{"formula": "low-density non-crystalline InGaZnO4 (mass density 4.75 g/cm³)", "case": "In atom (neighbours O at 2.11, 2.14, 2.32, 2.43 and 2.56 Å; H at 1.79 Å; nearest metal Ga at 3.01 Å; 1.79 Å from the defect) at interstitial H (charge -1; as H on metal; nearest metals In at 1.8 Å, Ga at 2.8 Å, In at 3.1 Å, In at 3.1 Å and Zn at 3.2 Å)", "xc": "LAK ΔSCF on r2SCAN geometries", "remark": "not checked against measurements; a learned potential made the glass; usually not the lowest form at this charge; without the cell's charged background, about 0.2 eV higher per unit of positive charge", "In 3d core-level shift (CLS) from the mean In binding energy in the pristine film [eV]": -0.05}